Simulation summary

[HSE12+SOC] SbSeCl [R-3m], sheet, 3 layers (remark: doubtful): electron affinity (EA) = 5.27 eV